[LAK on r²SCAN geometries] amorphous InGaZnO4 of low density (5.24 g/cm³), Zn atom (neighbours O at 1.94, 1.98, 2.00 and 2.09 Å; nearest metal Zn at 3.26 Å; 4.59 Å from the defect) at an O vacancy holding one H (charge 0; as H on metal; the missing O was bonded to 2 Ga and 1 Zn; nearest metals Ga at 2.1 Å, Ga at 2.5 Å, Zn at 2.7 Å, Ga at 3.4 Å and In at 3.4 Å) (remark: not checked against measurements; a learned potential made the glass; the isotropic part lacks core polarization; this form is never the stable one in HSE06): ⁶⁷Zn isotropic hyperfine parameter A_iso = 14.8 MHz, smallest-magnitude ⁶⁷Zn A-tensor principal component = 13.8 MHz, intermediate-magnitude principal component of the zinc-67 hyperfine interaction = 14.0 MHz, largest-magnitude principal value of the ⁶⁷Zn hyperfine tensor = 16.7 MHz